DFT results

At the r²SCAN level, Mg2HfZrO6 (R3) (remark: doubtful: it includes the strain energy of another functional's geometry) shows an excess enthalpy over a mechanical mixture of R-3 MgHfO3 and R-3 MgZrO3 of 0.059 meV/atom.